Simulation summary

Calculations on Si_Ga with added H near the a-SiO2/a-InGaZnO4 interface (2.5 Å into the a-InGaZnO4 from interface 1) with HISS (remark: one site in one model; shallow levels aren't counted) yield a charge state stable throughout the band gap of amorphous InGaZnO4 of 2 e.
Calculations on O-vacancy defect near the interface of an amorphous Al2O3 film on amorphous InGaZnO4 (5.1 Å into the a-Al2O3 from interface 1) with HISS (remark: one site in one model; shallow levels aren't counted; a nearby site is lower; a lower state of another sort isn't counted; a lower structure may be missing) yield a charge state stable throughout the band gap of amorphous InGaZnO4 of 2 e.
Calculations on an O vacancy with added 2 F near the interface of amorphous HfO2 on amorphous InGaZnO4 (2.4 Å into the amorphous InGaZnO4 from interface 1) with HSE06 (remark: one site in one model; shallow levels aren't counted; includes a wider rearrangement of the stack) yield a charge state stable throughout the band gap of amorphous InGaZnO4 of 0.00 e.